DFT results

ωB97M-V/SMD//B3LYP-D4 run on the aqueous cleavage of the Zr-O bond of Zr(OH)3-OZr(OH)3 (a cluster model of ZrO2) by water, 3 further explicit waters, in pure water, hydrolysis (remark: this method missed its lab check; the metal has fewer neighbors than in many solids, so may react far more easily than its film; the metal may hold too few waters; ωB97M-V's barriers on metals are below measured ones; forms with a further bridge, which can be much lower, were left out) finished: gas-phase electronic contribution to ΔG‡ at 25 °C = 24.3 kJ/mol, continuum solvation correction ΔΔG_solv to the free-energy barrier at 25 °C = 23.3 kJ/mol, ΔZPVE term in ΔG‡ (25 °C) = 0.5 kJ/mol, −TΔS contribution to ΔG‡ at 25 °C = 9.1 kJ/mol